* D03 Ta₃W, single germanium impurity atom: r2SCAN heat of solution of Ge -0.42 eV, heat of solution of Ge at saturation 0.86 eV, change of volume by one atom of Ge -2.8 Å³, binding energy of Ge with a vacancy 0.55 eV
* GaNb₄₈Si₁₅ (space group P1): r2SCAN bulk modulus 189 GPa
* tetragonal GeO₂: r2SCAN elongation of the equilibrium shape 1.6, flatness of the equilibrium shape 1, share of the equilibrium shape on its main form of face 27 %, mean surface energy of the equilibrium shape 1.404 J/m², formation energy of a 5 nm particle -1.713 eV per atom, sphericity of the equilibrium shape 0.93
* B₂O₆Sr₃ (space group Pnnm), hydrogen interstitial defect (Hᵢ): r2SCAN, against HSE06's band edges defect's donor level, below the conduction-band bottom 2.13 eV, defect's acceptor level, above the valence-band top 3.18 eV, defect's deepest level, from the nearer band edge 2.13 eV, formation energy of interstitial H⁺ at the valence-band top, from H2 gas -1.29 eV
* BiGaO₆Te (space group P312), (0001)-oriented surface, atoms: as cut, against: SiC: HSE06, as a correction to r2SCAN ionisation energy by HSE06 4.10 eV, electron affinity by HSE06 0.47 eV
* SbTm₃ (space group P4₂/n): r2SCAN density 9.28 g/cm³, states at Fermi level 0.78 per eV per atom
* CdO₈Tc₂ (space group P-3m1): rev-vdW-DF2 density 3.85 g/cm³, energy above competing phases -111 meV/atom
* BaIn₂Ir (space group Cmcm), neutral indium-site vacancy (V_In): r2SCAN change of the net moment by a vacancy 0.00 μB